Computed values

weberite-type TaY3O7 [C2221, #20], H interstitial defect (H_i), under the most favorable growth conditions for the defect | r²SCAN with HSE06 band edges | formation energy with Fermi level at valence band top (charge +1): -1.81 eV | formation energy with Fermi level at valence band top (charge -1): 4.59 eV
Ca5SrS6 [C2/m, #12], Ca-on-Sr antisite defect (Ca_Sr), under the most favorable growth conditions for the defect | r²SCAN with HSE06 band edges | formation energy with Fermi level at valence band top (charge +2): 0.82 eV | formation energy with Fermi level at valence band top (charge 0): -0.09 eV
ZnCu2SiSe2S2 [C2, #5], Co-on-Zn substitution (Co_Zn), under the most favorable growth conditions for the defect | r²SCAN with HSE06 band edges (remark: further charges may be stable) | formation energy with Fermi level at valence band top (charge +3): 1.22 eV | formation energy with Fermi level at valence band top (charge +1): 0.68 eV | formation energy with Fermi level at valence band top (charge 0): 0.41 eV | formation energy with Fermi level at valence band top (charge -1): 1.93 eV | formation energy with Fermi level at valence band top (charge -2): 4.56 eV
GaBa2GeN [P21/m, #11], B-on-Ge substitution (B_Ge), under the most favorable growth conditions for the defect | r²SCAN+rVV10 with HSE06 band edges | formation energy with Fermi level at valence band top (charge +1): 4.43 eV | formation energy with Fermi level at valence band top (charge 0): 4.05 eV | formation energy with Fermi level at valence band top (charge -1): 4.41 eV
anorpiment (As2S3), Se-on-As substitution (Se_As), Wyckoff 2i, x = 0.06, y = 0.14, z = 0.33, growth conditions giving the defect its lowest formation energy | r²SCAN+rVV10 with HSE06 band edges | formation energy with Fermi level at valence band top (charge +1): 0.26 eV | formation energy with Fermi level at valence band top (charge 0): 1.30 eV | formation energy with Fermi level at valence band top (charge -1): 2.54 eV
Zn2Te3O8 [C2/c, #15], Li-on-Zn substitution (Li_Zn), under the most favorable growth conditions for the defect | r²SCAN with HSE06 band edges (remark: further charges may be stable) | formation energy with Fermi level at valence band top (charge +1): 0.29 eV | formation energy with Fermi level at valence band top (charge 0): 1.37 eV | formation energy with Fermi level at valence band top (charge -1): 2.29 eV
AlAgTeSe [I212121, #24], H interstitial defect (H_i), under the most favorable growth conditions for the defect | r²SCAN+rVV10 with HSE06 band edges | formation energy with Fermi level at valence band top (charge +1): 0.73 eV | formation energy with Fermi level at valence band top (charge -1): 2.84 eV
Mg6SeS5 [C2/m, #12], missing S atom (V_S), 4g site at (0, 0.33, 0), under growth conditions most favorable to the defect | r²SCAN with HSE06 band edges (remark: further charges may be stable) | formation energy with Fermi level at valence band top (charge +2): -3.36 eV | formation energy with Fermi level at valence band top (charge +1): -1.07 eV | formation energy with Fermi level at valence band top (charge 0): 1.57 eV